SCAN predicts that ordered Sn0.5Ge0.5 (space group P-3m1, no. 164) has a density of states within about 0.4 eV of the Fermi level of 0.070 states/eV per atom. PBE+D3(BJ) predicts that Bi substituting for W in NbWSe4 (space group P-6m2) (1 in 4) has a density of states within about 0.4 eV of the Fermi level of 0.571 states/eV per atom. DFT (PBE) gives W substituting for Hf in HfZr2CN2 (space group I4mm) (1 in 5) a density of states within about 0.4 eV of the Fermi level of 0.253 states/eV per atom. r2SCAN meta-GGA gives WMoCSi (space group P3m1, no. 156) a density of states within about 0.4 eV of the Fermi level of 0.409 states/eV per atom. PW91 predicts that Sn4Ge3C (space group P-43m, no. 215) has a density of states within about 0.4 eV of the Fermi level of 0.180 states/eV per atom and an energy of mixing from SnGe and SnC in the F-43m structure of 145.8 meV/atom. r2SCAN+rVV10 predicts that Cr substituting for Ta in TaWS4 (space group P-6m2) (1 in 4) has a density of states within about 0.4 eV of the Fermi level of 0.318 states/eV per atom. revPBE gives HfC (space group I4/mmm) (under -0.8% of biaxial strain in the (001) plane) a density of states within about 0.4 eV of the Fermi level of 0.138 states/eV per atom. LAK gives Pt6Si2Ge (space group P-6, no. 174) a density of states within about 0.4 eV of the Fermi level of 0.211 states/eV per atom. r2SCAN meta-GGA gives a two-dimensional (2D) nanosheet of TaSn2S3Se3 a density of states within about 0.4 eV of the Fermi level of 0.224 states/eV per atom. DFT (PBEsol) gives a C_N center (next to 4 Hf and 2 W) in HfWN2 (space group Pmm2, no. 25) (1 in every 16 substituted) (remark: doubtful) a density of states within about 0.4 eV of the Fermi level of 0.136 states/eV per atom. revPBE predicts that a V_Pt^{0} center in PtGe2 (space group Pnnm, no. 58) (simulation box of 24 atoms) has a density of states within about 0.4 eV of the Fermi level of 0.389 states/eV per atom. DFT (PBEsol) predicts that a V_C^{0} center (site 5 of 5) in HfTa2Nb2C5 (space group Cm, no. 8) (simulation box of 30 atoms) has a density of states within about 0.4 eV of the Fermi level of 0.342 states/eV per atom. LAK predicts that Hf3TiN4 (space group Pm-3m) has a density of states within about 0.4 eV of the Fermi level of 0.368 states/eV per atom. DFT (PBEsol) gives TaNb2Ge6 (space group C222, no. 21) a density of states within about 0.4 eV of the Fermi level of 0.347 states/eV per atom and an energy of mixing from TaGe2 and NbGe2 in the P6222 structure of -1.200 meV/atom. r2SCAN meta-GGA gives a Pd_Co center in CoAgAl4 (space group R-3m, no. 166) (1 in every 4 substituted) a density of states within about 0.4 eV of the Fermi level of 0.437 states/eV per atom. DFT (PBEsol) predicts that a Na_Hf center in HfZr3C3N (space group R3m, no. 160) (1 in every 4 substituted) has a density of states within about 0.4 eV of the Fermi level of 0.175 states/eV per atom. DFT (PBEsol) predicts that an Al_Cu^{0} center in Ti2CuAl (space group Pmmm, no. 47) (simulation box of 32 atoms) has a density of states within about 0.4 eV of the Fermi level of 0.905 states/eV per atom. DFT (PBEsol) predicts that ZrNbC2 (space group R-3m) has a density of states within about 0.4 eV of the Fermi level of 0.297 states/eV per atom. DFT (PBE) predicts that a V_C^{0} center in Hf2CN (space group P-3m1, no. 164) (simulation box of 36 atoms) has a density of states within about 0.4 eV of the Fermi level of 0.280 states/eV per atom. LAK predicts that B2 CoFe (space group Pm-3m, no. 221) (remark: doubtful) has a density of states within about 0.4 eV of the Fermi level of 0.298 states/eV per atom and a spin polarisation near the Fermi level of -16.26 %. DFT-LDA gives CuS2 (space group Pa-3) a density of states within about 0.4 eV of the Fermi level of 0.458 states/eV per atom. DFT-LDA gives In substituting for Al in γ-TiAl (space group P4/mmm) (1 in 16) a density of states within about 0.4 eV of the Fermi level of 0.873 states/eV per atom. DFT (PBEsol) gives Ni3PtGeSi3 (space group Pm) a density of states within about 0.4 eV of the Fermi level of 0.322 states/eV per atom. r2SCAN+rVV10 predicts that a neutral Zr-on-Ti antisite (site 4 of 6) in Zr2Ti3 (space group Cm) (30-atom cell) has a density of states within about 0.4 eV of the Fermi level of 1.083 states/eV per atom. r2SCAN meta-GGA predicts that Si6GeCSn4 (space group Pm) (remark: doubtful) has a density of states within about 0.4 eV of the Fermi level of 0.164 states/eV per atom. DFT-LDA gives a Sn_Ga center (site 3 of 4) in Ga4PbSi (space group R3m, no. 160) (x_Sn = 6.25%) a density of states within about 0.4 eV of the Fermi level of 0.408 states/eV per atom. r2SCAN+SOC predicts that a Re_W center (next to 4 V and 4 W) in NbVW2 (space group P2/m, no. 10) (x_Re = 6.25%) has a density of states within about 0.4 eV of the Fermi level of 0.714 states/eV per atom. DFT-LDA predicts that a Si_Ga center in Li2IrGa (space group F-43m, no. 216) (1 in every 8 substituted) has a density of states within about 0.4 eV of the Fermi level of 0.301 states/eV per atom. RPBE gives Si6Ge3CSn2 (space group Cm, no. 8) (remark: doubtful) a density of states within about 0.4 eV of the Fermi level of 0.115 states/eV per atom. DFT (PBEsol) gives a Pb_Sb center in anti-Th3P4-type La4Sb3 (1 in every 12 substituted) a density of states within about 0.4 eV of the Fermi level of 0.899 states/eV per atom. DFT-LDA gives HfNbN2 (space group P-3m1, no. 164) a density of states within about 0.4 eV of the Fermi level of 0.272 states/eV per atom. DFT (PBEsol) gives PtIn2Zn (space group P4/mmm, no. 123) a density of states within about 0.4 eV of the Fermi level of 0.317 states/eV per atom.